{"formula": "AlCl3 on α-cristobalite SiO2(101) with 4.9 single silanols per nm²", "case": "intact molecule, surface coverage 0.61 nm^-2", "xc": "HSE06-D3//r²SCAN+rVV10", "remark": "the same calculation in r2SCAN+rVV10 missed its lab check; counts from the monomer, though the vapour can be largely dimers", "E_ads (negative for stable adsorption) [eV]": -1.77}